Simulation summary

| Compound | Space group | System | Functional | Remark | Result |
|---|---|---|---|---|---|
| RuCo5Cu2 | Immm | +4.5% shear strain between [001] and [100] | r2SCAN | - | mean nearest-neighbour (NN) spacing 2.504 angstrom; shortest Ru–neighbor distance in the first coordination shell 2.504 angstrom; longest Ru–neighbour distance in the first coordination sphere 2.585 angstrom |
| trigonal ordered Sn1.5Si0.5Pb | P3m1 | on the lattice of Sn3Ge2Si | r2SCAN | - | mean nearest-neighbour (NN) spacing 2.597 angstrom; Pb-site bond length averaged over the 4 nearest neighbours 2.694 angstrom |
| Fe3Ni2 | P4/mmm | +1.6% uniaxial strain along [100], other dimensions held | r2SCAN | - | mean nearest-neighbour (NN) spacing 2.506 angstrom; shortest Fe–neighbor distance in the first coordination shell 2.506 angstrom; longest Fe–neighbour distance in the first coordination sphere 2.638 angstrom |
| hexagonal I3Mn | P63/mcm | spins up-up-down-down | rev-vdW-DF2 | - | mean nearest-neighbour (NN) spacing 2.760 angstrom |
| gamma-N3Nb4 | I4/mmm | +1.5% uniaxial strain along [110], other dimensions held | r2SCAN | - | mean nearest-neighbour (NN) spacing 2.180 angstrom; shortest Nb–neighbor distance in the first coordination shell 2.154 angstrom; longest Nb–neighbour distance in the first coordination sphere 2.236 angstrom |
| triclinic C8H6N2O2Se4 | P-1 | +1.6% biaxial strain in the (100) plane, other dimensions held | r2SCAN+D3(BJ) | - | mean nearest-neighbour (NN) spacing 1.320 angstrom; shortest N–neighbor distance in the first coordination shell 1.359 angstrom; longest N–neighbour distance in the first coordination sphere 1.457 angstrom |
| MnCdS2 | P-4m2 | on the lattice of MnCoS2 | r2SCAN+rVV10 | - | mean nearest-neighbour (NN) spacing 2.419 angstrom; Cd-site bond length averaged over the 4 nearest neighbours 2.419 angstrom |
| hexagonal CrMoPt6 | P-6m2 | - | r2SCAN | doubtful: two programs disagree under PBEsol | mean nearest-neighbour (NN) spacing 2.738 angstrom |
| trigonal AgCu5Ru2 | P3m1 | +3% uniaxial strain along [0001], other dimensions held | r2SCAN | - | mean nearest-neighbour (NN) spacing 2.601 angstrom; shortest Ru–neighbor distance in the first coordination shell 2.631 angstrom; longest Ru–neighbour distance in the first coordination sphere 2.986 angstrom |
| monoclinic MoO5Sr2 | C2 | on the lattice of Ca2MoO5 | HSE06 | - | mean nearest-neighbour (NN) spacing 1.946 angstrom; Sr-site bond length averaged over the 6 nearest neighbours 2.422 angstrom |
| hexagonal AgAl3 | P63/mmc | on the lattice of RuAl3 | r2SCAN | - | mean nearest-neighbour (NN) spacing 2.511 angstrom; Ag-site bond length averaged over the 11 nearest neighbours 2.657 angstrom |
| tetragonal GeTaY | I4/mmm | on the lattice of YZrGe | r2SCAN | - | mean nearest-neighbour (NN) spacing 2.909 angstrom; Ta-site bond length averaged over the 8 nearest neighbours 2.891 angstrom |
| trigonal HfNbS4 | P-3m1 | on the lattice of HfNbSe4 | r2SCAN+rVV10 | - | mean nearest-neighbour (NN) spacing 2.539 angstrom; S-site bond length averaged over the 3 nearest neighbours 2.539 angstrom |
| orthorhombic Co2Mo3Pt3 | Pmm2 | +1.5% shear strain between [001] and [100] | PBEsol | - | mean nearest-neighbour (NN) spacing 2.597 angstrom; shortest Mo–neighbor distance in the first coordination shell 2.494 angstrom; longest Mo–neighbour distance in the first coordination sphere 2.886 angstrom |
| monoclinic P3W2 | C2/m | on the lattice of W2As3 | r2SCAN | - | mean nearest-neighbour (NN) spacing 2.429 angstrom; average distance from the P site to its first coordination shell 2.566 angstrom |
| cubic NiTa | Pm-3m | on the lattice of TaCu | r2SCAN | - | mean nearest-neighbour (NN) spacing 2.682 angstrom; Ni-site bond length averaged over the 8 nearest neighbours 2.682 angstrom |
| orthorhombic Bi5InSr2 | Cmmm | +4.5% shear strain between [100] and [010] | r2SCAN | - | mean nearest-neighbour (NN) spacing 3.448 angstrom; shortest Sr–neighbor distance in the first coordination shell 3.456 angstrom; longest Sr–neighbour distance in the first coordination sphere 3.685 angstrom |
| orthorhombic Co2NiZr2 | Immm | +1.6% biaxial strain in the (001) plane, other dimensions held | r2SCAN | - | mean nearest-neighbour (NN) spacing 2.436 angstrom; shortest Co–neighbor distance in the first coordination shell 2.269 angstrom; longest Co–neighbour distance in the first coordination sphere 2.843 angstrom |
| monoclinic AgCu5Ni2 | C2/m | +3% uniaxial strain along [001], other dimensions held | r2SCAN | - | mean nearest-neighbour (NN) spacing 2.508 angstrom; shortest Cu–neighbor distance in the first coordination shell 2.475 angstrom; longest Cu–neighbour distance in the first coordination sphere 2.713 angstrom |
| rhombohedral Lu2NiO6V | R-3 | on the lattice of La2VNiO6 | r2SCAN | - | mean nearest-neighbour (NN) spacing 2.025 angstrom; Lu-site bond length averaged over the 3 nearest neighbours 2.213 angstrom |
| MoRe2S6 | - | ultrathin sheet | r2SCAN | - | mean nearest-neighbour (NN) spacing 2.389 angstrom; thickness excluding van der Waals radii 2.971 angstrom; cell parameter a 5.638 angstrom; Re-site bond length averaged over the 6 nearest neighbours 2.385 angstrom |
| InGaAl4Se6 | Cm | +1.12% shear strain between [010] and [001] | HSE06+D3 | - | mean nearest-neighbour (NN) spacing 2.448 angstrom; shortest Ga–neighbor distance in the first coordination shell 2.490 angstrom; longest Ga–neighbour distance in the first coordination sphere 2.506 angstrom |
| stannite Cu2CdSiTe4 | I-42m | +2.4% biaxial strain in the (110) plane, other dimensions held | HSE06 | - | mean nearest-neighbour (NN) spacing 2.622 angstrom; shortest Cd–neighbor distance in the first coordination shell 2.877 angstrom; longest Cd–neighbour distance in the first coordination sphere 2.906 angstrom |
| Zr6CBi | R-3 | on the lattice of Zr6CSb | r2SCAN | - | mean nearest-neighbour (NN) spacing 2.370 angstrom; Bi-site bond length averaged over the 12 nearest neighbours 3.215 angstrom |